BaSrPt (F-43m), Au substituting for Pt, 1 in 8 | PBEsol (remark: doubtful) | M$_{tot}$ per cell 0.453 μB | max. atomic spin moment m$_s$ 0.017 μB
Ca$_2$LaTaO$_6$ (R$\bar{3}$), zirconium-for-tantalum substitution (ZrTa), sublattice concentration 1/7 | MS-B86bl | M$_{tot}$ per cell 0.999 μB | max. atomic spin moment m$_s$ 0.079 μB